Computed values

Task: estimate the HSE06 on r2SCAN geometries result for Al interstitial at the C-core Lomer dislocation in SiC (carborundum) (#216) (Burgers vector 1/2⟨110⟩, line along ⟨110⟩, glide plane (001), core structure: 5/7 ring, one defect per 12.3 Å of line) (remark: the same calculation in r2SCAN missed its lab check in Si; the crystal between the cell's cores is strongly sheared).
Answer: defect–dislocation binding energy for q = +3, positive for attraction 2.11 eV

Q: What does DD-PBE0 on HSE06 geometries give for a substitutional chromium impurity at the zirconium site (CrZr) in monoclinic zirconium(IV) oxide (charge -2, spin 2, about C1 symmetry, nucleus: Cr with 4 O at 1.98 to 2.12 Å, part of the defect and with the most spin) (remark: transition-metal guests' couplings missed their lab check; the orbital term is left out, and may be large)?
A: The A_iso(⁵³Cr) is 15.0 MHz and the ⁵³Cr dipolar hyperfine coupling A_dip (A∥ = A_iso + 2A_dip) is -5.12 MHz.

Q: What does r2SCAN+rVV10 give for the etch step (*Ge)SiH2(OH) → *GeH + SiH(OH)(g) (SiH(OH) leaving) on Ge(111), with one H on each top Ge atom (1.25 nm² cell) (remark: the saddle covers only part of the step)?
A: The transition-state shift in the cell's outward dipole moment, referenced to the surface before the step is -0.08 e Å, the Hirshfeld charge of the reacting Ge in the TS is 0.06 e, the Hirshfeld charge of the reacting Si in the TS is 0.19 e and the Hirshfeld charge of the reacting H in the TS is -0.05 e.

Task: estimate the PBEsol on r2SCAN geometries result for vacancy-mediated migration of antimony in WC (tungsten monocarbide) (#187) (substituting for W, as a complex with a vacant W site) (remark: not checked against measurements; activation energies built on it missed their lab check).
Answer: activation energy for migration within the (001) plane 4.22 eV, Em (3D), upper bound 4.27 eV and peak energy of the highest impurity–vacancy exchange step, measured from the most strongly bound impurity–vacancy pair 1.12 eV